When a surface F atom (bonded to 2 Hf, and to Zr of the adsorbate; 0.8 Å below the adsorbate-free surface's top heavy atom) beside intact adsorbed ZrCl4 on F-terminated m-HfO2(-111) (18.3 F nm⁻²) (0.76 nm⁻² coverage) is calculated with r²SCAN ΔSCF on r²SCAN+rVV10 geometries (remark: its lab check passed, but had no case like this; the surface is metastable, as it has a lower form; partly dissociated, with a bond stretched by over 18%), the F 1s core ionization energy (relative to the vacuum level of the surface with no adsorbate, calibrated using one experimental peak) is 692.60 eV.